Simulation summary

Formula, Space group, Case, Method, Result
TiTaB2, Amm2, -, r2SCAN meta-GGA, mean interband ε2 from 800 to 2500 nm 16
Mg(VO)2(PO4)2, P21/c, -, r2SCAN+U, elastic constant (C44) 72.3 GPa; elastic constant (C55) 52.8 GPa; elastic constant (C66) 66.5 GPa; elastic constant (C15) -17.9 GPa; elastic constant (C25) -2.3 GPa; elastic constant (C35) -1.7 GPa
C13H12S2, P21212, -, r2SCAN+rVV10, bulk modulus 12 GPa
Li2HP3O9, P1, -, r2SCAN meta-GGA, "electrons per atom (filled shells, H 1s) 0.4; band centre from the valence band top (filled shells, H 1s) -7.48 eV; electrons per atom (filled shells, P 3p) 1.2; band centre from the valence band top (filled shells, P 3p) -5.66 eV; electrons per atom (filled shells, O 2p) 5.0; band centre from the valence band top (filled shells, O 2p) -2.85 eV"
Sr3Fe2CmO8, Amm2, -, r2SCAN+U, "sizes of spin moments (with spin-orbit coupling, Cm) 6.13 μB"
La6Co3Zn, P21/m, -, r2SCAN meta-GGA, mean Bader basin volume (La) 29.8 Å³; mean Bader basin volume (Co) 23.4 Å³; mean Bader basin volume (Zn) 30.0 Å³
SrNi5Sn3, Cmcm, Mössbauer signal from 119Sn nuclei, r2SCAN meta-GGA, mean isomer shift against CaSnO3 or SnO2 1.69 mm/s
Mn2NbO3(PO4), Cm, -, r2SCAN+U, shear modulus 40.9 GPa; Young's modulus 110 GPa; Poisson ratio 0.34; density 4.08 g/cm³; hydrostatic bulk modulus 107 GPa; universal anisotropy index 1.2
AgCoSe2, C2/m, -, r2SCAN meta-GGA, field gradient Vzz (Ag) -17.9 ×10²¹ V/m²; field gradient's asymmetry (Ag) 0.03
Zr4Rh, I4/m, -, r2SCAN meta-GGA, field gradient Vzz (Zr) 4.07 ×10²¹ V/m²; field gradient's asymmetry (Zr) 0.20; quadrupole coupling size (Zr) 17.3 MHz; highest NQR line (Zr) 5.16 MHz; field gradient Vzz (Rh) 1.89 ×10²¹ V/m²; field gradient's asymmetry (Rh) 0.00
Cs2RbAl3F12, R-3m, -, r2SCAN meta-GGA, mean Bader basin volume (Cs) 35.9 Å³; mean Bader basin volume (Rb) 23.3 Å³; mean Bader basin volume (Al) 3.0 Å³; mean Bader basin volume (F) 14.3 Å³
Ba5GeSi2, I4/mcm, -, r2SCAN meta-GGA, mean interband ε2 from 800 to 2500 nm 13